At the HISS level, amorphous indium zinc oxide (1:2 In:Zn) with one O replaced by N (O site, d(O–Zn) = 1.95, 1.98 Å and d(O–In) = 2.17, 2.28 Å in the pristine structure) (remark: a learned potential made the glass; not checked against measurements, and a related check on crystals missed; a single hole may be bound too weakly; one site in one model) shows a defect correlation energy U_eff of 0.65 eV.
According to r²SCAN-D4/SMD//B3LYP-D4, the Si(OH)3-OAs(OH)2 + HF2⁻ reaction in water (Si–O cleavage, cluster model of arsenic-doped oxide) (extra explicit waters: 3, etchant: 1 M, mechanism: associative) (remark: this method missed its lab check) has a ΔG‡(25 °C, largest rise from reactants or any earlier minimum) of 39.9 kJ mol⁻¹ and a log10 of the per-bond transition state theory rate in s⁻¹ at 25 °C in 1 M etchant of 5.8.